DFT results

Crystal	Symmetry	Functional	Field gradient Vzz (Hf) [×10²¹ V/m²]	Field gradient's asymmetry (Hf)	Quadrupole coupling size (Hf) [MHz]	Highest NQR line (Hf) [MHz]	Field gradient Vzz (Zn) [×10²¹ V/m²]	Field gradient's asymmetry (Zn)
HfRh3Zn2	P-3m1	r2SCAN meta-GGA	6.35	0.00	517	111	-0.27	0.00